PBE+D3(BJ) gives a Nb(Mo) center in TaMoS4 (space group P-6m2) (1 in 4) a lattice constant a of 3.252 Å, a lattice parameter c of 11.96 Å, a ⟨dNN⟩ (dopant site, 6-fold coordination) of 2.450 Å and a ΔV_atom/V_atom of 1.163 %.
When Pt (Fm-3m) is measured, a = 3.92 Å (cubic) and the density is 21.45 g/cm³ (native platinum). GGA-PBEsol gives fcc Pt a lattice constant a of 3.917 Å, a volumetric mass density of 21.56 g/cc, an average nearest-neighbour interatomic distance of 2.770 Å and a shortest interatomic contact of 2.770 Å.